Simulation summary

[r2SCAN] Cu2O doped to 10^19.9 cm⁻³ with magnesium, grown at 700 °C in 10^−2 bar of hydrogen with the anion chemical potential a fraction 0.6 of the way from the anion-poor to the anion-rich limit, and subsequently annealed at 600 °C (remark: hydrogen from H2 or its compound with the anion, whichever gives it the lower chemical potential): acceptor level = 0.145 eV
[HSE06 with charged-cell correction] aluminum-doped 4H-SiC with a doping concentration of 10^20.5 cm⁻³, grown at 2200 °C, an anion share of 0.9 and a hydrogen pressure of 10^−1 bar (remark: hydrogen from H2 or its compound with the anion, whichever gives it the lower chemical potential): acceptor level = 0.213 eV
[HSE (33% exact exchange)] GaN, doped with 10^17.8 cm⁻³ Mg, grown at 1380 °C with anion share 1 and 10^0 bar of hydrogen, annealed at 1100 °C (remark: hydrogen from H2 or its compound with the anion, whichever gives it the lower chemical potential): acceptor level = 0.461 eV